C8H6Te2 (P21/c, #14); r²SCAN+D4; lowest optical-branch frequency at the BZ center (negative for an imaginary mode): 29.45 1/cm; mean clamped-ion dielectric constant: 3.867; orientationally averaged refractive index in the long-wavelength limit: 1.967
Ti3NbCN3 (Amm2, #38); DFT-PBEsol; lowest optical-branch frequency at the BZ center (negative for an imaginary mode): 154.9 1/cm
Au2MoO4 (Fd-3m, #227); PET-OMAD-S (machine-learned potential); lowest optical-branch frequency at the BZ center (negative for an imaginary mode): -142.4 1/cm
Rh5Ni2 (I4/mmm); PET-OMat-S (machine-learned potential); lowest optical-branch frequency at the BZ center (negative for an imaginary mode): 85.72 1/cm
TaPtGe (Pnma, #62); PET-OMat-S (machine-learned potential); lowest optical-branch frequency at the BZ center (negative for an imaginary mode): 46.59 1/cm
PuRu (Pm-3m, #221), under uniaxial strain of +0.8% in the [110] direction; DFT-PBEsol (remark: doubtful); lowest optical-branch frequency at the BZ center (negative for an imaginary mode): 122.0 1/cm
FePd4Ni4 (C2/m, #12); EAM (force field); lowest optical-branch frequency at the BZ center (negative for an imaginary mode): 76.66 1/cm
BaHg2P2 (P-3m1, #164); PET-MAD-S 1.6 (machine-learned potential); lowest optical-branch frequency at the BZ center (negative for an imaginary mode): 45.29 1/cm